{"formula": "GB diffusion of Ge in the Σ5 (310)[001] symmetric tilt GB of fcc Au", "xc": "RPBE", "remark": "the same calculation in r2SCAN missed its lab check", "migration barrier of the pair of substitutional Ge and a vacancy on Au sites (along [001]) [eV]": 0.45, "migration barrier of the pair of substitutional Ge and a vacancy on Au sites (along [1-30]) [eV]": 0.45, "migration barrier of the Ge interstitial or interstitialcy (along [001]) [eV]": 0.39, "migration barrier of the Ge interstitial or interstitialcy (along [1-30]) [eV]": 0.74}